DFT results

* α-cristobalite SiO2(101) with 4.9 single silanols per nm², band of the O-C stretch of CH3 bonded to O (mixed with the bend of CH bonded to two C and Hf; 2 modes per cell) at the reacting site after the step O-H* + Hf(MeCp)2Me(OMe) → O-Hf(MeCp)2(OMe)* + CH4, 1.6 nm² cell: r2SCAN+rVV10 (remark: not checked against measurements; the product may have lower forms) infrared intensity (per cell, field normal to the surface) 18 km/mol